4H-SiC, (C_Si–F_i) defect complex, at a hexagonal (h) Si lattice site, total spin moment 1 μB in the 0 charge state and 0 μB in the -1 charge state, a metastable rather than ground state in the -1 charge state
functional: DD-r²SCAN
remark: one charge is never the lowest (negative U); the pair isn't bound at some charges; such barriers missed their lab check, and real ones can be far lower
classical e⁻ capture barrier (CCD curve crossing, q_initial = 0): 0.01 eV
non-radiative electron-capture barrier by Marcus theory, starting from charge state 0: 0.05 eV
E_b (Marcus), hole capture, q = -1: 1.53 eV

monoclinic HfO2, (C_O–V_O) defect complex, on O bonded to 3 Hf at 2.08 Å on average and O bonded to 3 Hf at 2.08 Å on average, magnetization 1 μB per cell at charge +3 and 0 μB per cell at charge +2, not the lowest-energy form at charge +2
functional: DD-r²SCAN
remark: it has rearranged away from the named sites; one charge is never the lowest (negative U); the host also self-traps holes; from an extrapolated curve; such barriers missed their lab check, and real ones can be far lower
hole capture barrier E_b (classical, CCD, initial charge state q = +2): 0.90 eV